When HfRh₄Zn₂Si (P4/mmm, tetragonal) is calculated with DFT (r2SCAN), the cell parameter a is 4.190 Å, the lattice parameter c is 6.340 Å, the crystallographic density Dx is 11.17 g/cc and the average distance from each atom to its closest neighbor is 2.589 Å.

When TiV₂Ta₃Ge₃ (Amm2, orthorhombic) (under +2.25% shear between [001] and [100]) is calculated with DFT (r2SCAN), the total magnetic moment per atom is 0.4 Bohr magnetons per atom.